We ran r2SCAN meta-GGA on triclinic CaBi<sub>7</sub>V<sub>8</sub>O<sub>32</sub> [P1, #1] (no spin) and found that its cell volume per atom is 13.2 A^3/atom. When orthorhombic OsAsP [Pmn2<sub>1</sub>, #31] is calculated with r2SCAN meta-GGA, the bulk modulus K is 200 GPa. When an orthorhombic Sr<sub>2</sub>MgGeO<sub>5</sub>(010) slab [Ima2, #46] is calculated with r2SCAN meta-GGA, the E<sub>surf</sub> is 1.26 J/m². When cubic IrAl [P2<sub>1</sub>3, #198] is calculated with r2SCAN meta-GGA, the total magnetic moment per atom is 0.00 μ_B/atom.